Computed values

crystal, space group, functional, remark, electron effective mass [m_e]
Ta₂AlScO₈, Imm2, HSE06, -, 0.89
K4CuP2S8, P-1, EV93, doubtful, 4.51
GaAlK₂Te₄, I4̄2m, HSE06, -, 0.33
HgCs₂IBr₃, Immm, optB88-vdW, -, 0.50
Ca4N2BrI, R-3m, r²SCAN, -, 0.57
Sb₂S₂Te, R3̄m, r2SCAN+D3(BJ), -, 0.15
Sr₂K₂AsP, P4̄m2, PBEsol+SOC, -, 0.20
BiCa₄Te₂I, I4/mmm, HSE06, -, 0.33